First-principles data

Within HISS, a pair made of a hydrogen interstitial and magnesium on the hafnium site in baddeleyite-type HfO2 (spin magnetic moments of 1 and 0 μB in charge states 0 and -1, respectively) (remark: one charge is never the lowest (negative U); the host also self-traps holes; from an extrapolated curve; such barriers missed their lab check, and real ones can be far lower) is found to have a classical h⁺ capture barrier (CCD curve crossing, q_initial = -1) of 0.02 eV and a Marcus barrier for hole capture in charge state -1 of 0.02 eV.